Simulation summary

MACE-MPA-0 (machine-learned potential) predicts that the copper mercury tin telluride Cu2HgSnTe4 (#121) has a volume of 31.3 Å³/atom.
PBEsol predicts that In5GaP6 (P-4m2) has an elastic constant C13 of 54.21 GPa, an elastic constant C33 of 100.2 GPa, an elastic constant C44 of 45.38 GPa, a Poisson's ratio (Hill average) of 0.286, a Vickers hardness (empirical estimate) of 5.211 GPa and a longitudinal speed of sound in a polycrystal of 4.955 km/s.
r2SCAN+SOC predicts that LaSc2AlN4 (Pmmm) has a volume of 12.5 Å³/atom.
r2SCAN gives ZrSi2-type HfGe2 (-4.5% biaxial strain in (010), no Poisson relaxation) a density of states within about 0.2 eV of the Fermi level of 0.278 states/eV per atom, an energy relative to the unstrained cell of 80.10 meV/atom and a mean in-plane stress, positive in tension of -17.98 GPa.
r2SCAN gives Mg2Hg3Zn3Se8 (P3m1) a volume of 26.1 Å³/atom.
EAM (force field) gives the Co-Pt-Ni compound CoPt2Ni (#10) a bulk modulus of 222 GPa.
r2SCAN predicts that the magnesium cadmium zinc telluride MgCdZn3Te5 (#160) has a lowest optical phonon at the zone centre (negative if imaginary) of 24.16 cm⁻¹, a mean electronic relative permittivity of 7.101 and a long-wavelength refractive index (mean over directions) of 2.665.
PET-MAD-S 1.6 (machine-learned potential) predicts that AuRaSeF (#129) (remark: without LO-TO splitting) has a highest zone-center phonon of 241 cm-1.
SevenNet-0 (machine-learned potential) predicts that the Ag-Cu-Al compound AgCuAl (#164) has a volume of 14.9 Å³/atom.
PBEsol predicts that Ge3SnO8 (#10) has a shear modulus (Hill average) of 117.1 GPa, a Young's modulus (Hill average) of 298.3 GPa, a Poisson's ratio (Hill average) of 0.274, a longitudinal speed of sound in a polycrystal of 7.684 km/s and a transverse speed of sound in a polycrystal of 4.289 km/s.
r2SCAN gives In2ZrF6 (C2/m) (+2% uniaxial strain along [100], other dimensions held) a mean distance to the nearest neighbour of 2.127 Å, a shortest distance from In to its first shell of neighbours of 2.510 Å and a longest distance from In to its first shell of neighbours of 2.582 Å.
PET-MAD-S 1.6 (machine-learned potential) predicts that Al3NPAs (#44) has a lowest optical phonon at the zone centre (negative if imaginary) of 115.3 cm⁻¹, a mean lattice thermal conductivity at 300 K of 26.13 W/(m K) and a mean lattice thermal conductivity at 300 K with a single isotope of each element of 26.13 W/(m K).
r2SCAN+rVV10 gives AlGeTe3 (#162) a lowest optical phonon at the zone centre (negative if imaginary) of 61.40 cm⁻¹.
r2SCAN gives ScSbS3 (#161) a computed smallest direct gap of 1.778 eV.
PBEsol predicts that GaAl2Ni3Fe3Ta3 (#44) has a volume of 12.9 Å³/atom.
r2SCAN gives Hf3Si2 (P4/mbm) a density of states within about 0.2 eV of the Fermi level of 0.631 states/eV per atom.